LDA predicts that a neutral Te-site vacancy (4-fold site) in Sc₃Te₄ [Cmmm] (28-atom cell, Sc-rich) (remark: doubtful: it includes the strain energy of another functional's geometry) has a formation energy of 1.56 eV.
PBEsol predicts that substitutional Bi on the P site in chalcopyrite cadmium tin diphosphide [I-42d] (1 in 16) has a substitution energy of 0.87 eV.
r2SCAN predicts that a neutral Y-on-Ni antisite defect in YNiP [P6₃/mmc] (36-atom cell, from the pure elements) has a formation energy of 3.63 eV.
PBEsol gives Eu₂Ti₂O₅ [P4/mmm] a net magnetic moment of 1.52 μB/atom.
r2SCAN predicts that Ta₄WCr [P4/mmm] has a density of states within about 0.4 eV of the Fermi level of 1.004 states/eV per atom.
PBEsol predicts that substitutional Sr on the Ba site in BaRh₂Zn₂ [I4/mmm] (1 in 5) has a substitution energy of -0.20 eV.
r²SCAN+rVV10 gives substitutional Mn on the Ti site in 1T-titanium(IV) selenide [P-3m1] (1 in 9) a lattice constant a of 3.535 Å, a lattice constant c of 6.099 Å, a mean distance from the doped site to its 6 nearest neighbours of 2.499 Å and a change in volume per atom of -0.100 %.
Measurements on IrAsTe (pyrite type, Pa-3) find a density of 11.19 g/cm³ (298 K, X-ray density). r2SCAN predicts that IrAsTe [P21/c] has a lattice constant a of 6.434 Å, a lattice constant b of 6.203 Å, a lattice constant c of 6.415 Å, a density of 10.57 g/cm³, a mean distance to the nearest neighbour of 2.526 Å and a β of the conventional cell of 104.4 °.